We ran r²SCAN+rVV10 on a Cu atom (in C5H7CuO2; bonded to O, and to 3 Ru of the surface) of the adsorbed product of the step Cu(acac)2 → Cu(acac)* + acac* on pristine Ru(0001) (adsorption density 0.99 nm⁻²) (remark: the product may have lower forms) and found that its bond length Cu-O is 1.90 Å, its shortest bond length Cu-Ru (to the surface) is 2.44 Å, its longest bond length Cu-Ru (to the surface) is 2.58 Å and its height above the adsorbate-free surface's top heavy atom is 2.0 Å.